Calculations on monoclinic MgHg2Se3 (space group Cc) with r²SCAN+rVV10 yield a net magnetization of 0.00 μB/atom.
With r²SCAN+rVV10, we obtain for a neutral Se vacancy in Ba2YInSe5 (space group Cmc21) (Se-rich) a formation energy E_f of 2.07 eV.
Calculations on monoclinic Cu2MgSiTe3S (space group Cm) with r²SCAN+rVV10 yield a mass per unit volume of 4.96 g/cc, a ΔE vs. competing phases of 87 meV per atom and an E_coh of 3.61 eV atom⁻¹.
Calculations on cubic nickel orthotitanate (space group Fd-3m) with r²SCAN yield a r2SCAN full-QHA average linear CTE at room temperature of 6.5 ×10⁻⁶ K⁻¹ and a fraction of the positive contribution to thermal expansion canceled by modes with negative Grüneisen parameters at room temperature (r2SCAN) of 1 %.
Calculations on Te2Br2Cl2 (space group P1) with r²SCAN+rVV10 yield an E_form of -0.47 eV atom⁻¹.
Calculations on tetragonal HoNiSb2 (space group P4/nmm) with GGA-PBEsol yield an average volume per atom of 21.1 A^3/atom.
With r²SCAN, we obtain for TbNi2Al (space group P63/mmc) (remark: 4f moments left out) a net magnetization of 0.00 μB/atom.
Calculations on tetragonal YAg16Ga8Al7Te32 (space group I-4) with HSEsol yield a net magnetization of 0.00 μB/atom.
Calculations on orthorhombic RaLaAuS3 (space group Cmcm) with G0W0 with spin-orbit coupling yield a calculated energy gap of 2.71 eV.
With HSE06, we obtain for La2NbO5 (space group C2/m) a calculated direct band gap of 1.68 eV, a calculated band gap including spin-orbit coupling of 1.67 eV, a mass per unit volume of 6.14 g/cc and a ΔE vs. competing phases of 42 meV per atom.
With r²SCAN, we obtain for the (100) surface of kingstonite (Rh3S4) an E_vac − E_F of 5.80 eV.
With r²SCAN, we obtain for monoclinic Pt2Cu (space group C2/m) an average surface energy of the equilibrium crystal shape of 1.786 J/m2, a flatness of the equilibrium crystal habit of 1.01, a particle elongation (Gibbs–Wulff construction) of 1.01, a sphericity of the equilibrium crystal shape of 0.92 and an energy of formation of a 5 nm nanocrystal of 0.064 eV atom⁻¹.